Simulation summary

According to DFT-r2SCAN, Li4Mo3O11 [C2] has a volume of 15.1 Å^3/atom.
At the DFT-r2SCAN level, K2UTaO6 [Fm-3m] shows a computed smallest direct band-gap energy Eg,dir of 1.67 eV.
At the DFT-r2SCAN level, intermetallic Li₂ZrAu [F4̄3m, no. 216] shows a calculated density of 7.38 g cm⁻³, an E_compound − E_competing phases of 139 meV per atom, an atomisation energy per atom of 3.31 eV/atom and a Fermi-level density of states of 0.84 per eV per atom.
At the DFT-r2SCAN level, the strontium manganese phosphide SrMn₂P₂ [P3̄m1, no. 164] shows a volume of 21.1 Å^3/atom.